Computed values

With ωB97M-V/SMD//B3LYP-D4 with no outer waters, we obtain for aqueous [TeOF(OH)2]⁻ (seesaw, singlet) a Te–F Wiberg BO of 0.33, a Wiberg bond order between Te and the oxo ligand of 1.09, a lowest Te–OH Wiberg bond index of 0.55 and a highest Wiberg bond index (WBI) between Te and a hydroxide ligand of 0.66.